formula, space group, method, result
tetragonal Mo2Pd9Cu, "P4/mmm, No. 123", DFT (r2SCAN), atomic volume 14.7 Å³ per atom
rhombohedral Mg2Cr3VS8, "R-3m, No. 166", DFT (r2SCAN), m*_DOS (electrons) 1.7 m₀; effective density of states for electrons at room temperature 5.8e+19 cm^-3; splitting between the lowest CB and the next like-spin CB 1.14 eV; energy distance to the bottom of the conduction band of opposite spin 0.67 eV; valence-band hole effective mass 2.3 m₀; hole density-of-states effective mass 1.6 m₀
Zr2CuGa3, Fmmm, DFT (r2SCAN), Re εr at 633 nm wavelength 5.2; dielectric loss factor ε″ at 633 nm wavelength 19
orthorhombic Ca3In2Sn, "Cmmm, No. 65", DFT (r2SCAN), average Bader volume of Ca 15.5 Å3; average Bader volume of In 39.6 Å3; average Bader volume of Sn 44.5 Å3
tetragonal CePd2GeSi, "I4mm, No. 107", DFT (r2SCAN), magnitude of the Ge quadrupole coupling constant 18.7 MHz; highest pure quadrupole resonance frequency of germanium 3.11 MHz; principal component of the electric field gradient at the silicon site 1.99 ×10²¹ V/m²; ηQ(Si) 0.00
triclinic C16H17CuNO4S, "P-1, No. 2", hybrid DFT (HSE06), calculated minimum vertical gap between the valence and conduction bands 3.02 eV
monoclinic Ga2Te3, "Cc, No. 9", r2SCAN+rVV10, n(Ga 4s) per atom summed over filled states 1.2; band center ε_4s − E_VBM of occupied Ga states -7.27 eV; n(Ga 4p) per atom summed over filled states 1.9; n(Te 5s) per atom summed over filled states 1.7; band center ε_5s − E_VBM of occupied Te states -11.17 eV; n(Te 5p) per atom summed over filled states 4.2
orthorhombic La3Te4Br, "Pnma, No. 62", r2SCAN+rVV10, m*_DOS (electrons) 0.51 m₀; effective density of states for electrons at room temperature 9.1e+18 cm^-3; energy distance from the lowest conduction band to the next 0.25 eV; valence-band hole effective mass 0.70 m₀; hole density-of-states effective mass 0.88 m₀; Nv at room temperature 2.1e+19 cm^-3
tetragonal BaPt2Zn4, "P4_2/mnm, No. 136", DFT (r2SCAN), mean atoms-in-molecules (AIM) charge on Ba 1.28 e; mean atoms-in-molecules (AIM) charge on Pt -1.19 e; mean atoms-in-molecules (AIM) charge on Zn 0.28 e
tetragonal CuSnSbO6, "P4_2nm, No. 102", hybrid DFT (HSE06), calculated energy gap 2.26 eV
rhombohedral SrMgNiGa, "R3m, No. 160", DFT (r2SCAN), principal component of the electric field gradient at the strontium site -1.93 ×10²¹ V/m²; ηQ(Sr) 0.00; magnitude of the Sr quadrupole coupling constant 14.2 MHz; highest pure quadrupole resonance frequency of strontium 2.37 MHz; principal component of the electric field gradient at the magnesium site 2.27 ×10²¹ V/m²; ηQ(Mg) 0.00
monoclinic CaBiGaO5, "C2/c, No. 15", DFT (r2SCAN), n(Ga 4p) per atom summed over filled states 0.8; band center ε_4p − E_VBM of occupied Ga states -2.77 eV; n(O 2p) per atom summed over filled states 5.0; band center ε_2p − E_VBM of occupied O states -1.69 eV
SrNi5Ge2, Immm, DFT (r2SCAN), imaginary dielectric function ε2 (interband only) at 3 eV 9.1; imaginary dielectric function ε2 (interband only) at 5 eV 5.2
tetragonal FeNi15Zn4, "P4/mmm, No. 123", DFT (r2SCAN), heat of formation -0.11 eV per atom
monoclinic Rb2Hg(CO3)2, "C2/m, No. 12", DFT (r2SCAN), band gap Eg neglecting spin-orbit coupling (r2SCAN) 1.43 eV
hexagonal Er(OH)3, "P6_3/m, No. 176", DFT (r2SCAN), shortest O–H distance 0.96 Å; shortest Er–O distance 2.37 Å
Pd6Bi, R-3m, DFT (r2SCAN), density of states at the Fermi level with spin-orbit coupling 0.53 per eV per atom
trigonal KHgRuBr6, "P312, No. 149", r2SCAN+rVV10, splitting between the top valence band and the next same-spin band 0.06 eV
monoclinic NaBe2AsH2, "P2_1/m, No. 11", DFT (r2SCAN), C11 27.0 GPa; C12 8.3 GPa; C13 18.7 GPa; C22 129 GPa; C23 8.4 GPa; C33 46.5 GPa
tetragonal VNi9Ga2, "P4/mmm, No. 123", DFT (r2SCAN), absorption cross section per unit volume of a small sphere in water from 400 to 700 nm 12 μm²/μm³; absorption cross section per unit volume of a small sphere in water from 700 to 1350 nm 2.3 μm²/μm³
orthorhombic Ni2SbTe, "Pbcm, No. 57", DFT (r2SCAN), free-carrier plasma frequency 4.28 eV; RMS Fermi velocity 4.96 ×10⁵ m/s; product of electrical resistivity ρ and carrier mean free path λ 14.4 ×10⁻¹⁶ Ω m²; lowest Drude plasma frequency 4.05 eV; plasma frequency along the direction where it is highest 4.55 eV; product of bulk resistivity and mean free path (ρ0λ) along the optimal axis 12.9 ×10⁻¹⁶ Ω m²
monoclinic H2BOF3, "P2_1/c, No. 14", r2SCAN+rVV10, CBM effective mass 0.62 m₀
rhombohedral Rb2K3InPb8, "R-3m, No. 166", DFT (r2SCAN), first-neighbor distance r(Pb–Pb) 3.05 Å; shortest In–Pb distance 3.13 Å; shortest Rb–Pb distance 3.65 Å; shortest K–Pb distance 3.69 Å
orthorhombic Rb5NpF9, "Cmc2_1, No. 36", r2SCAN+U, n(F 2p) per atom summed over filled states 5.7; band center ε_2p − E_VBM of occupied F states -2.93 eV
orthorhombic NbCoRu2, "Amm2, No. 38", DFT (r2SCAN), n(Nb 4d) per atom summed over filled states 4.2; EF-referenced center of mass of the occupied Nb 4d partial DOS -2.70 eV; n(Co 3d) per atom summed over filled states 7.7; EF-referenced center of mass of the occupied Co 3d partial DOS -2.28 eV; n(Ru 4d) per atom summed over filled states 7.3; EF-referenced center of mass of the occupied Ru 4d partial DOS -2.68 eV
orthorhombic Sr4AgAuN, "Cmcm, No. 63", DFT (r2SCAN), worst-axis resistivity scaling figure of merit ρ0 × λ 36.1 ×10⁻¹⁶ Ω m²
monoclinic Sc2Ga3Si2, "C2/m, No. 12", DFT (r2SCAN), worst-axis resistivity scaling figure of merit ρ0 × λ 20.0 ×10⁻¹⁶ Ω m²
trigonal Ba2Mg12Sn7, "P-3, No. 147", DFT (r2SCAN), heat of formation -0.39 eV per atom
Hf3TiTe8, R-3m, r2SCAN+rVV10, atomic volume 30.9 Å³ per atom
rhombohedral KBiCu2Cl6, "R-3, No. 148", hybrid DFT (HSE06), calculated minimum vertical gap between the valence and conduction bands 3.53 eV; calculated fundamental gap including spin–orbit effects 2.55 eV; calculated minimum vertical band gap in the presence of SOC 2.61 eV
tetragonal ScZrTiAl, "P4/nmm, No. 129", DFT (r2SCAN), wavelength of the dip in reflectivity 740 nm; reflectance at the local minimum of the reflection spectrum 57 %
Nb6RuPd, Pm-3, DFT (r2SCAN), atomic volume 17.2 Å³ per atom